Calculated properties

## Ag3VO4 [Pnma]
DD-r2SCANH with spin-orbit coupling results
DD-r²SCANH Eg(min. direct) − Eg(fundamental): 0.07 eV

## cubic aluminum phosphate [P-43m]
DD-r2SCANH results
DD-r²SCANH Eg(min. direct) − Eg(fundamental): 1.04 eV

## triclinic Ca2SnS4 (calcium tin sulfide) [P-1]
DD-r2SCANH with spin-orbit coupling results
DD-r²SCANH Eg(min. direct) − Eg(fundamental): 0.14 eV